At the r2SCAN meta-GGA level, CsRbNb2O6 in C2/m shows a density of 4.84 g/cm³ and a cohesive energy of 5.85 eV/atom.